First-principles data

orthorhombic K₂Ta₂NiAs₄ in C222
functional: HSE06
calculated energy gap: 1.02 eV